Computed values

When ordered In0.2Al0.8As0.2Sb0.8 (R3m, no. 160) is calculated with r2SCAN, the electron effective mass m* is 0.10 m₀.
We ran MACE-MPA-0 (machine-learned potential) on La3Co2Ga3 (C2/m, no. 12) and found that its G_VRH is 34.16 GPa, its VRH Young's modulus is 86.97 GPa, its Poisson's ratio (Voigt–Reuss–Hill average) is 0.273, its longitudinal sound velocity vl (polycrystalline) is 3.929 km s⁻¹, its vt (polycrystal) is 2.195 km s⁻¹ and its Debye temperature from elastic wave velocities is 260.5 K.
When a (001) slab of Zr2Ti2N3 (C2/m, no. 12) (5.1 Å film) is calculated with HSE06, the density of electronic states g(E) within roughly 0.2 eV on either side of the Fermi level is 0.528 states/eV per atom.
When Zr3Co2PdAl3 (P-62m, no. 189) is calculated with r2SCAN+rVV10, the density of electronic states g(E) within roughly 0.2 eV on either side of the Fermi level is 0.505 states/eV per atom.